crystal; space group; case; method; remark; result
pristine TiN(100); -; Cl atom (bonded to Ti of the surface) of reacted SiHCl3 (split into Cl2HSi (on Ti) and Cl (on Ti)), surface coverage 0.86 nm⁻²; r2SCAN on r2SCAN+rVV10 geometries; other products may be lower; "initial-state Bader charge of Cl (no core hole) -0.69 e; Bader charge of Cl with the core hole (hole charge included) -0.01 e; change in adsorbate Bader electron population from the ground state to the core-hole state (overestimates electron transfer) 0.42"
gas-phase reaction Zr(MeCp)Me3 → Zr(MeCp)Me2 + Me; -; -; ωB97M(2)//PBE0-D3(BJ); not checked against measurements; BDE at 298 K 304.8 kJ/mol
O vacancy near the interface of orthorhombic Hf₀.₅Zr₀.₅O₂(100) on amorphous SiO₂; -; 1.8 Å into the amorphous SiO2 from interface 1, total charge 0, reaction: Si-Si + H2 → Si-H + H-Si; r²SCAN; "one path at one site in one model; the products have a lower arrangement; only H's modes are counted; not checked against measurements"; "ΔZPE of the forward barrier for H 0.015 eV; zero-point energy correction to the forward activation energy, with deuterium 0.011 eV; change in reverse barrier height due to zero-point energy, H case -0.115 eV; zero-point energy correction to the reverse barrier for deuterium -0.081 eV; ZPE correction to ΔE_rxn with ordinary hydrogen (protium) 0.130 eV; ZPE(final state) − ZPE(initial state), D isotope 0.092 eV"
t-phase Hf₀.₅Zr₀.₅O₂ (P42/nmc) with 12.5% Gd (cation-site basis) and 3.12% compensating O vacancies (O-site basis); -; Hf₁₄Zr₁₄Gd₄O₆₂ SQS supercell, one configuration, matched to the polar phase's (001) plane at +2% biaxial strain, own lowest-energy orientation; r2SCAN+rVV10; the tetragonal cell is distorted, and is tetragonal only on average; "crystal volume per cation-sublattice site 35.27 Å^3; average in-plane stress (positive = tensile, negative = compressive) 7.8 GPa"
reduced-density amorphous InGaZnO₄ (ρ = 5.24 g cm⁻³); -; "O atom (bonded to 1 Ga and 2 Zn; 2.71 Å from the defect) at interstitial H (charge -1; as H on metal; nearest metals In at 1.8 Å, Zn at 2.0 Å, Zn at 2.4 Å, Zn at 2.5 Å and In at 3.2 Å)"; r²SCAN; "not checked against measurements; a learned potential made the glass; usually not the lowest form at this charge; without the cell's charged background, about 0.2 eV higher per unit of positive charge; with the core hole its sign may differ"; "O 1s BE shift (initial state only) vs. mean O BE of the defect-free film -0.13 eV; initial-state O 1s core-level binding energy shift relative to the same atom in the defect-free structure -0.11 eV"
tungsten digermanide; Pnma; r2SCAN-relaxed structure, b < a < c; r2SCAN + spin-orbit coupling + Boltzmann transport with a constant relaxation time; "the same calculation in r2SCAN missed its lab check on Hall coefficients for a constant mean free path; a component's sign depends on the scattering that is assumed"; "ordinary low-field Hall coefficient RH for B ∥ a at 295 K (negative for electrons) 21.2 ×10⁻¹⁰ m³/C; initial slope dρ_H/dB of the ordinary Hall resistivity for B ∥ b at 295 K (negative if electron-like) -58.7 ×10⁻¹⁰ m³/C; low-field ordinary Hall coefficient RH at 295 K for B ∥ c -15.4 ×10⁻¹⁰ m³/C; orientation-averaged normal Hall coefficient at 295 K (low field, negative for n-type conduction) -17.6 ×10⁻¹⁰ m³/C"
clean C54 TiSi₂(001) surface; -; "surface Ti atom (bonded to 7 Si, and to N of the adsorbate; level with the adsorbate-free surface's top heavy atom) beside intact adsorbed NH2, surface coverage 0.64 nm⁻²"; r2SCAN+rVV10; "the thin slab distorts; the surface is metastable, as it has a lower form"; "shortest Ti–Si bond 2.57 Å; longest Ti–Si bond length 2.91 Å; bond length between surface Ti and adsorbate N 2.25 Å"
MoF₆_ads + BH₂_ads → MoF₅_ads + BH₂F_ads over Mo(110); -; -; harmonic transition-state theory on rev-vdW-DF2; "this method missed its lab check on barriers; the path may rise further; only an estimate, as no saddle converged; further bonds break past the saddle"; log10 kb (s⁻¹ per site, unit coverages) at 300 °C -1.2
H-passivated Si(100)-2×1 with each dimer atom bonded to one H; -; reaction Si-H* + SiH2I2 → Si-I* + SiH3I, in-plane cell area 1.18 nm²; rev-vdW-DF2//r2SCAN+rVV10; r2SCAN+rVV10 missed its lab check on barriers; "activation energy from the adsorbed state 1.31 eV; ETS relative to the separated reactants 0.93 eV"
adsorbate-free W(100); -; one impact of a neutral 15 eV He atom, incident along the normal, on a line that passes 0.93 Å from W at the top and 1.44 Å from W 1.5 Å below the top, slab at 0 K; r2SCAN molecular dynamics; one trajectory, not a mean; "maximum He penetration depth (measured from the highest target atom, negative above it) 0.45 Å; r_min(projectile–W) over the trajectory 1.21 Å; maximum W recoil energy in the slab 0.53 eV"
gas-phase dissociation HfCl4(NMe3)⁺ (in loosely held pieces) → HfCl4 + NMe3⁺; -; -; ωB97M-V//ωB97X-D3(BJ); not checked against measurements; dissociation energy (T = 0 K) 0.30 eV
isolated neutral Pd–W atom pair; -; lowest-energy state found, zero impact parameter, as a function of c.m. collision energy; scalar-relativistic MP2; "not checked against measurements; lacks spin-orbit coupling, which matters here"; "closest-approach distance at 1 eV 1.816 Å; closest-approach distance at 3 eV 1.732 Å; closest-approach distance at 10 eV 1.594 Å; closest-approach distance at 30 eV 1.406 Å; closest-approach distance at 100 eV 1.171 Å"
tantalum(IV) carbide; Fm3̄m; random substitution of tantalum by tungsten, c = 12.0/100 per lattice site, or 24% relative to Ta sites only; GGA-PBEsol; -; "rms displacement u_rms of atoms from their lattice sites 0.05 Å; largest principal strain against the perfect crystal at equal volume (in any cell, uncertain by up to 2 points) 0.2 %"
reaction B2* → 2 B* on Ni-terminated δ-Ni2Si(100) (axes b < a < c); -; -; optB88-vdW//rev-vdW-DF2; not checked against measurements; ΔE_rxn (species adsorbed separately) 0.15 eV
m-hafnium(IV) oxide; -; Hf-site Ta, charge state +1, free-carrier scattering neglected, defect concentration 1 × 10²⁰ cm⁻³, T = 300 K, RTA; PBEsol (partly with r2SCAN force constants) + T-matrix and Boltzmann transport; "the same calculation in r2SCAN missed its lab check on dopants that give free carriers; the defect's scattering is probably a little low; the change in the bonds probably reaches beyond the atoms calculated; the host's anharmonic force constants fit less well than usual"; "ν at 50% cumulative κL 2.3 THz; phonon mean-free-path threshold below which 50% of heat conduction occurs 42 nm"
amorphous gallium zinc oxide (1:5 Ga:Zn) with one O replaced by Cl; -; on a threefold-coordinated O site with Ga (1.82, 1.84 Å) and Zn (1.98 Å) neighbors in the pristine host; r²SCAN; "a learned potential made the glass; not checked against measurements; one site in one model"; "energy of the oxygen vacancy filling reaction with half a molecule of Cl₂ (defect charge 0 unfilled and +1 filled, Fermi level at the conduction band minimum, negative if favoured) -2.15 eV; energy of the oxygen vacancy filling reaction with half a molecule of Cl₂ (defect charge +2 unfilled and +1 filled, Fermi level at the conduction band minimum, negative if favoured) -1.93 eV"
SiO₂(101) surface (α-cristobalite) bearing 4.9 OH/nm² as single silanols; -; "reaction O-SiMe2(NMe2)* + H2O → O-SiMe2(OH)* + HNMe2 (co-reactant's ligand exchange; following O-H* + SiMe2(NMe2)2 → O-SiMe2(NMe2)* + HNMe2; the grafted Si is bonded to one O of the surface), in-plane supercell area 1.63 nm²"; rev-vdW-DF2//r2SCAN+rVV10; not checked against measurements; "adsorption energy of the reactant before it reacts (negative values mean binding) -0.69 eV; energy change on going from the separated reactants to the separated products -0.11 eV; energy change from the separated reactants to the separated products, at the energetically preferred site found -0.39 eV; pre-desorption reaction energy, from separated reactants to adsorbed products -0.34 eV; desorption energy of the gaseous product 0.23 eV"
amorphous ternary oxide containing indium and gallium in a mole ratio of 1 to 1; -; "O atom (bonded to 1 In and 2 Ga; 3.26 Å from the defect) at interstitial H (charge +1; as a hydroxyl; nearest metals Ga at 2.4 Å, In at 2.6 Å, Ga at 2.9 Å, In at 3.0 Å and In at 3.2 Å)"; r²SCAN; "not checked against measurements; a learned potential made the glass; without the cell's charged background, about 0.2 eV higher per unit of positive charge; with the core hole its sign may differ"; "O 1s BE shift (initial state only) vs. mean O BE of the defect-free film -0.17 eV; initial-state O 1s core-level binding energy shift relative to the same atom in the defect-free structure 0.02 eV"
a-InGaZnO (In:Ga:Zn = 4:2:3); -; "Zn atom (bonded to 4 O; 3.55 Å from the defect) at interstitial H (charge -1; as H on metal; nearest metals In at 1.9 Å, Ga at 2.0 Å, Ga at 2.1 Å, Ga at 2.8 Å and Zn at 3.4 Å)"; r²SCAN; "such values missed their lab check; a learned potential made the glass; usually not the lowest form at this charge"; "⁶⁷Zn NMR quadrupolar coupling parameter C_Q -25.1 MHz; EFG asymmetry parameter η 0.86"
adatom of O on free-standing puckered monolayer GeS; -; -; r2SCAN+rVV10; "the carrier is lower when delocalised; the same atoms are lower as another defect; one charge is never the lowest in HSE06 (negative U); such values missed their lab check"; "(+1/0) level relative to the valence band maximum -0.70 eV; (+1/0) level's depth below the conduction band minimum 2.68 eV; ε(+1/0) − E_vac -6.03 eV"
P adlayer on the Si-terminated CoSi₂(111) surface; -; slab cell with a surface area of 1.12 nm²; r2SCAN+rVV10//rev-vdW-DF2; not checked against measurements; "E_f per adsorbate at 0.9 nm⁻² (average, referenced to PH₃(g) and H₂(g)) -0.61 eV; E_f per adsorbate at 2.7 nm⁻² (average, referenced to PH₃(g) and H₂(g)) -0.83 eV; E_f per adsorbate at 5.4 nm⁻² (average, referenced to PH₃(g) and H₂(g)) -0.76 eV; E_f per adsorbate at 8.1 nm⁻² (average, referenced to PH₃(g) and H₂(g)) -0.73 eV; E_f per adsorbate at 10.8 nm⁻² (average, referenced to PH₃(g) and H₂(g)) -0.65 eV; E_f per adsorbate at 13.5 nm⁻² (average, referenced to PH₃(g) and H₂(g)) -0.56 eV"
second intermediate in the aqueous cleavage of the Si-Si bond of SiH2(SiH3)-SiH3 (a cluster model of silicon) by OH⁻ with N(CH3)4⁺; -; "3 further explicit waters, etchant at 1 mol/L, its parts already together, associative path; at this point: with the bond broken and a new group on the center"; B3LYP-D4/C-PCM; -; "interatomic distance r(Si-Si) for the bond to the departing group 4.129 Å; silicon–oxygen distance in the new bond 1.664 Å; angle between the newly bound group and the leaving group at the reaction center 45 °"
Zr2Ni7; C2/m; r2SCAN structure, axes a < c < b; LAK; -; ρλ product (constant mean free path, from the direction-averaged conductivity) 12.9 ×10⁻¹⁶ Ω m²
amorphous carbon-doped silicon oxide (SiCOH) with a methyl/Si molar ratio of unity (represented by Si₂₂C₂₂O₃₃H₆₆); -; reaction Si-CH3 + H2O → Si-OH + CH4 of one molecule with one Si-CH3 bond, attack on Si bonded to 3 O and 1 C, cleaving one typical 1.84 Å bond to C that carries 3 H and 1 Si, at 109°, 111° and 113° to that bond; PBE0-D3(BJ) on r2SCAN+rVV10 geometries; "barely checked against measurements; the glass is a bond-switching model; probably about 0.2 eV too low, to judge by coupled cluster on molecules"; "E(TS) − E(free molecule) − E(empty glass) 2.00 eV; energy barrier relative to the most stable pre-reaction complex at the bond 2.05 eV"